Calculated properties

InAlSe2 (I4/mcm)
functional: r2SCAN+rVV10
heat of formation: -0.8 eV/atom

GeV2S5 (P-4m2)
functional: r2SCAN+rVV10
heat of formation: -0.9 eV/atom

Sc2MnAlBi (P21)
functional: r2SCAN+rVV10
heat of formation: -0.5 eV/atom

CaLaMgNbO6 (P21)
functional: r2SCAN+U
heat of formation: -3.4 eV/atom

AlNbMoO7 (P-1)
functional: r2SCAN+rVV10
heat of formation: -2.7 eV/atom

Ga3S4 (Cmcm)
functional: r2SCAN+rVV10
heat of formation: -0.8 eV/atom

RbBi3S5 (Pnma)
functional: r2SCAN+rVV10
heat of formation: -0.7 eV/atom

V2O5 (Cm)
functional: r2SCAN+rVV10
heat of formation: -2.5 eV/atom
expt.: V2O5 (Pmmn): formation enthalpy = -370.6 kcal/mol (298.15 K)

PtHfTeSe6 (P-3m1)
functional: r2SCAN+rVV10
heat of formation: -0.7 eV/atom

Bi2IrVTe6 (C2/m)
functional: r2SCAN+rVV10
heat of formation: -0.2 eV/atom

La2VO5 (P21/c)
functional: r2SCAN+U
heat of formation: -3.4 eV/atom

NaSrP (Pnma)
functional: DFT (r2SCAN)
heat of formation: -1.0 eV/atom